Compound & Space group & Theory & Volume [Å³ per atom] \\
\hline
cesium beryllium aluminum sulfide (CsBe2AlS4) & Ima2 & r2SCAN+rVV10 & 25 \\
Ba2BiNiO6 & Fm-3m & r2SCAN & 14 \\
cesium lithium thallium oxide (CsLiTl2O4) & R3m & r2SCAN & 16 \\
thallium aluminum sulfide (TlAlS2) & I4/mcm & r2SCAN & 24 \\
CrV2O7 & C2 & r2SCAN+U & 13 \\
Th(NH2)N & P2_1 & r2SCAN+rVV10 & 11 \\
intermetallic Ca7Ni11In2 & P-3m1 & PBE & 18 \\
lutetium scandium vanadium oxide (Lu3ScV4O16) & P-4m2 & r2SCAN & 12 \\